Simulation summary

Q: What does PBEsol ΔSCF on r2SCAN+rVV10 geometries give for a surface Ni atom (bonded to H and 3 Si, and to Si of the adsorbate; 0.2 Å above the adsorbate-free surface's top heavy atom) beside intact adsorbed SiH2 on clean (010) face of orthorhombic NiSi (Pnma, shortest axis b) (coverage 0.89 per nm²) (remark: its lab check passed, but had no case like this; the thin slab distorts; the surface is metastable, as it has a lower form; at best metastable, as a reacted form is lower; a bond of the surface opens)?
A: The Ni 2p3/2 binding energy shift relative to the substrate peak is -0.85 eV.